1. CoNi$_{3}$Al$_{4}$ in #65, point defect Zn$_{\mathrm{Al}}$, with 4.17% zinc: r2SCAN near-Fermi-level density of states (DOS, window half-width ≈ 0.4 eV) 0.373 states/eV per atom, spin polarization around the Fermi energy -8.30 %, highest spin moment of any atom 1.083 μB
2. Fe$_{2}$B(100) in #140, 7.5 Å thin film: r2SCAN near-Fermi-level density of states (DOS, window half-width ≈ 0.2 eV) 0.495 states/eV per atom, spin polarization around the Fermi energy -51.61 %, highest spin moment of any atom 2.873 μB